Q: What does rev-vdW-DF2 give for Al₂C₄Nb₃Ti₃ [P-3m1]?
A: The N(E) within ~0.4 eV of E_F is 0.330 states/eV per atom.

Task: estimate the PET-OMat-S (machine-learned potential) result for AuNiO₂ [P-4m2].
Answer: volume per atom 12.9 A^3/atom